Simulation summary

Compound; Space group; Case; Theory; Electronic density of states near the Fermi level (within about 0.2 eV) [states/eV per atom]; Energy relative to the unstrained structure [meV per atom]; Direction-averaged in-plane stress σip (positive for tension) [GPa]
Ti4InN2S; P-6m2; +2.4% biaxial strain in the (11-20) plane, other dimensions held; HSEsol; 0.398; 19.60; 9.524